Computed values

r2SCAN+rVV10 predicts that the reaction Ru(EtCp)2 → C14H17Ru* + H* (by C-H scission; Ru(EtCp)2 = bis(ethylcyclopentadienyl)ruthenium) at a full inhibitor layer of aniline (bound by aniline → C6H6N* + ½ H2; 4.3 per nm²), less one molecule per cell, on bare NiAl(110) slab (in-plane cell area 0.92 nm²) has a transition-state Bader charge of the reacting Al atom of 1.89 e, a transition-state Bader charge of the reacting C atom of -0.39 e and a transition-state Bader charge of the reacting H atom of -0.21 e.